Si27C18O45H54 supercell representing low-k OSG (SiCOH) with 2 terminal methyls per 3 Si, reaction Si-O + HBr → Si-Br + H-O of one molecule with one Si-O bond, at one 1.65 Å bond picked for a low transition state, with the attacked Si bonded to 3 O and 1 C, and the leaving O to 2 Si at an angle of 127° to the bond, with the molecule beside it, before it reacts / r2SCAN+rVV10 (remark: the glass is a bond-switching model) / distance from the attacked Si to the leaving O 1.67 Å / distance from the attacked Si to the molecule's Br 3.67 Å / distance from the molecule's Br to the transferred H 1.46 Å / distance from the leaving O to the transferred H 1.73 Å